Computed values

Pd5BiAs (P4/mmm) by r2SCAN (remark: metallic, and in good metals electrons carry most of the heat) -> bulk over shear modulus 5.61, longitudinal sound speed 3.91 km/s, transverse sound speed 1.48 km/s, mean sound speed 1.68 km/s, Debye temperature 195 K, minimum lattice thermal conductivity 0.58 W/(m K)
magnesium ruthenium platinum germanide (Mg4RuPtGe2) (P-6m2) by r2SCAN (remark: metallic, and in good metals electrons carry most of the heat) -> bulk over shear modulus 1.72, longitudinal sound speed 5.26 km/s, transverse sound speed 3.01 km/s, mean sound speed 3.34 km/s, Debye temperature 383 K, minimum lattice thermal conductivity 0.93 W/(m K)